Compound  Symmetry  Case  Theory  Remark  Result  lab value
AgZn₃  P-6m2, no. 187  -  GGA-PBE  -  a 2.866 angstrom; cell parameter along the c axis 8.818 angstrom; crystal density 8.049 g cm⁻³; nearest-neighbor distance averaged over all atoms 2.739 angstrom; smallest interatomic separation 2.722 angstrom  -
(0 0 1) Ta₆Mo surface  C2/m, no. 12  film thickness 14.5 Å  r2SCAN meta-GGA  -  WF 3.77 eV  -
Ba2CuO3  Immm  (001) surface, 19.4 Å film  r2SCAN meta-GGA  doubtful: it includes the strain energy of another functional's geometry  surface energy γ 0.45 J m-2  -
(11-20) InGaAlP₃ surface  P3m1, no. 156  film thickness 8.0 Å  r2SCAN meta-GGA  doubtful: it includes the strain energy of another functional's geometry  surface energy γ 0.81 J m-2  -
(11-20) Ga₂CO surface  R3m, no. 160  film thickness 8.2 Å  SevenNet-l3i5 (machine-learned potential)  -  surface energy γ 1.16 J m-2  -
(1 1 1) NiTi₂ surface  Fm-3m, no. 225  film thickness 6.7 Å  GGA-PBEsol  -  surface energy γ 1.62 J m-2  -
Ta₂PdS₆  C2/m, no. 12  2D slab, 1L  PET-OMat-S (machine-learned potential)  doubtful: it includes the strain energy of another functional's geometry  formation energy -0.86 eV/atom  -
(1 0 0) PtNi₂ surface  I4/mmm, no. 139  film thickness 4.0 Å  DFT-LDA  doubtful: the cell's symmetry or starting geometry may have kept it from a lower structure  density of states within about 0.2 eV of the Fermi energy 1.868 states/eV per atom; electron spin polarization in an energy window around E_F -59.02 %; largest local spin magnetic moment μ_spin 0.806 μB  -
HfTi2N3  P-3m1  (10-10) surface, 10.6 Å film  vdW-DF  -  density of states within about 0.2 eV of the Fermi energy 0.448 states/eV per atom  -
Cu  Fm-3m  neutral O interstitial, 27-atom cell  GGA-PBE  -  max. displacement of host atoms 0.166 angstrom  -
CdI2-type hafnium disulphide  -  As replacing S (As_{S}), (0001)-oriented, in-plane biaxial strain of -1%, 1 of 18 sites doped  DFT-LDA  doubtful  cell spin magnetic moment 0.333 μB; largest local spin magnetic moment μ_spin 0.077 μB  -
InGa₂AlO₆  Cm, no. 8  neutral missing O atom (V_{O}) (next to 1 Ga), calculated in a cell of 30 atoms  PBE+D3  -  calculated largest energy gap near the Fermi level 2.168 eV; calculated energy gap between occupied and unoccupied states 2.168 eV  -
Zn6Se3TeS2  P2  -  Stillinger-Weber (force field)  doubtful: it relaxed to a cell whose proportions differ from the given one's by over 8%  highest Γ-point phonon frequency of the simulation cell 414.6 cm-1; ΔE_mix vs. P2 Zn₂SeTe and P2 Zn₂SeS 2.489 meV/atom  -
Ga₈Se₇S  P3m1, no. 156  As replacing Se (As_{Se}) (site 4 of 7), 4.76% As doping  PBE+D3(BJ)  -  a 3.774 angstrom; cell parameter along the c axis 31.22 angstrom; average distance from the dopant site to its 3 nearest neighbors 2.417 angstrom; relative change in volume per atom -0.656 %  -
(0 1 0) monoclinic hafnium dioxide surface  P2₁/c, no. 14  film thickness 10.3 Å  vdW-DF-cx  -  CBM depth below vacuum 2.20 eV  HfO2 (phase not stated): electron affinity 2.5 eV
(11-20) CdHgBe₂S₄ surface  P3m1, no. 156  film thickness 7.5 Å  PET-OMat-S+D3(BJ) (machine-learned potential)  -  surface energy γ 0.27 J m-2  -
Ag (elemental silver)  -  slab model of the (001) surface, about 12 Å thick, with gold in place of the outermost silver  revPBE  -  calculated band gap 0.00 eV  -
Hf₂ZrTi₂N₅  Imm2, no. 44  C replacing N (C_{N}) (site 4 of 5), 10% C doping  r2SCAN meta-GGA  -  a 3.146 angstrom; b 4.455 angstrom; cell parameter along the c axis 15.71 angstrom; average distance from the dopant site to its 6 nearest neighbors 2.173 angstrom; relative change in volume per atom 0.762 %  -
tetragonal Nb₅Ge₃  -  -  GGA-PBE  -  density of states within about 0.4 eV of the Fermi energy 0.447 states/eV per atom  -
(1 0 0) La₂Cu₂Cd surface  Cmmm, no. 65  film thickness 8.7 Å  GGA-PBE  -  nearest-neighbor distance averaged over all atoms 2.791 angstrom; z_max − z_min of the slab's atomic positions 6.319 angstrom; smallest interatomic separation 2.527 angstrom  -
(1 1 0) rock salt scandium monoantimonide surface  Fm-3m, no. 225  film thickness 10.2 Å  GGA-PBEsol  -  density of states within about 0.2 eV of the Fermi energy 0.369 states/eV per atom  -
NbV₃O₈  Cmmm, no. 65  neutral missing O atom (Va_{O}) (site 2 of 3), calculated in a cell of 24 atoms  GGA-PBEsol  -  density of states within about 0.4 eV of the Fermi energy 0.485 states/eV per atom; electron spin polarization in an energy window around E_F 57.11 %; cell spin magnetic moment 8.771 μB; largest local spin magnetic moment μ_spin 1.161 μB  -
IrTe₂ (iridium ditelluride)  C2/m, no. 12  -  optB88-vdW  -  density of states within about 0.2 eV of the Fermi energy 0.242 states/eV per atom  -
Sc₂InGaO₆  R3, no. 146  -  r2SCAN meta-GGA  doubtful  directional harmonic mean hole mass ⟨1/m_h*⟩⁻¹ 2.266 mₑ  -
cubic Li3Bi  Fm-3m  Pb substituting for Li (next to 4 Bi and 4 Li), 1 in 24  GGA-PBEsol  -  substitutional energy 2.13 eV  -
GeSn₃  P2/m, no. 10  neutral antisite Ge on the Sn sublattice (Ge_{Sn}) (next to 2 Ge and 2 Sn), tin-rich, 32 atoms/cell  r2SCAN meta-GGA  doubtful: it includes the strain energy of another functional's geometry  defect formation enthalpy ΔH_f -0.10 eV  -
(10-10) 2H-carborundum surface  -  H-capped slab of thickness 10.7 Å  PBE+D4  -  CBM depth below vacuum 2.24 eV  -
CuBr₂ (cupric bromide)  C2/m, no. 12  2D slab, thickness of 4 layers  PBEsol+D3(BJ)  -  WF 5.78 eV  -
Hf₂S₃Te  P3m1, no. 156  neutral missing S atom (V_{S}) (site 2 of 3), calculated in a cell of 24 atoms  PBE+D3(BJ)  -  average outward breathing displacement of the defect's nearest neighbours -0.013 angstrom; max. displacement of host atoms 0.068 angstrom  -
ScSe (scandium monoselenide)  -  slab model of the (110) surface, about 12 Å thick, with sulfur in place of the outermost selenium  GGA-PBE  -  WF 2.94 eV  -
rock-salt ScN  Fm-3m  -  LAK  doubtful: it includes the strain energy of another functional's geometry  formation energy -2.11 eV/atom  formation enthalpy -75 kcal/mol (298 K)
Ta  Im-3m  (111) surface, 22.0 Å film  EAM (force field)  -  surface energy γ 2.53 J m-2  Ta (Im-3m): mean surface energy 2.5 J/m² (at the melting point)